crystal; symmetry; case; method; E_vac − E_VBM [eV]
ordered Hf0.5Zr0.5O2; Pmmn, #59; (010)-oriented surface, 3.6-Å-thick slab; PBE; 6.21